Computed values

LiGaTiGeO6 (P1, No. 1) was studied in r2SCAN, where its r2SCAN electronic dielectric constant equals 4.06.